DFT results

At the mTASK level, Al$_2$NP (Pmc2$_1$, no. 26) (uniaxially strained by -1.5% along [010]) shows a computed energy band gap of 1.9 eV.
At the PET-MAD-S 1.6 (machine-learned potential) level, Sc$_3$Zn$_4$Si$_2$ (P-62m, no. 189) (remark: without LO-TO splitting) shows a highest Γ-point phonon frequency of 332 1/cm.
According to r2SCAN, SrPtH2 (R-3m) (on the lattice of BaPtH2) has a computed minimum direct band gap of 1.852 eV.
According to HSE06, In3AlPSb3 (Amm2) has an enthalpy of formation of -0.2 eV atom⁻¹.